Computed values

compound  system  functional  remark  result
hydroxylated alpha-Al₂O₃ (0001) carrying 15.3 × 10¹⁴ bridging OH/cm²  band of the rock of CH3 bonded to N (mixed with the bend of OH bonded to two Al; the 2nd highest in wavenumber of 3 such; 2 modes per cell) at the reacting site after the step O-H* + SiMe2(NMe2)2 → O-SiMe2(NMe2)* + HNMe2, cell covering 1.4 square nanometres  r²SCAN+rVV10  such values missed their lab check in r2SCAN+rVV10; the product may have lower forms  harmonic wavenumber (intensity-weighted mean) 1174 cm-1; harmonic wavenumber with D in place of H 908 cm-1
NH₂/H-terminated Si(100)-(2×1) (one of each per dimer, all NH₂ on the same side of the dimer row)  Mo atom (in ClMoO2; bonded to 2 O and Cl, and to N of the surface) of the adsorbed product of the step N-H* + MoO2Cl2 → N-MoO2Cl* + HCl, surface coverage 0.85 nm⁻²  r²SCAN ΔSCF on r²SCAN+rVV10 geometries  its lab check passed, but had no case like this; its calibration, in a metal, may not carry over; the product may have lower forms; less sure, as electrons probably drifted into a level that the hole pulls down; functionals disagree widely; less sure for a transition metal in a compound  core-level Mo 3d5/2 binding energy (from the vacuum level of the adsorbate-free surface, calibrated to one measured line) 235.61 eV